At the MS1 level, the (010) surface of BaSi2 (space group C2/m) (10.4 Å film) (remark: doubtful: it includes the strain energy of another functional's geometry) shows a surface energy γ of 0.62 J/m². At the r2SCAN+D3(BJ) level, SbTeCl (space group P3m1) shows an electron band mass of 0.18 m_0.